Calculated properties

Within r2SCAN+rVV10, Cs₇SbTe in No. 216 is found to have a computed E_gap of 0.20 eV. ThGeI6 in P-31c was studied in HSE06 hybrid DFT, where its computed E_gap equals 2.78 eV.